First-principles data

[rev-vdW-DF2] monoclinic BaTlOBr [C2/m]: energy relative to the most stable decomposition products = 36 meV/atom
[r²SCAN] hexagonal ordered W0.5Mo0.5C [P-6m2]: net magnetic moment μ = 0.0 μB/atom